First-principles data

A neutral Te vacancy (site 5 of 8) in Sn2BiSb3Te8 in Cm (42-atom cell, from the pure elements) was studied in rVV10, where its E<sub>f</sub> equals 1.57 eV.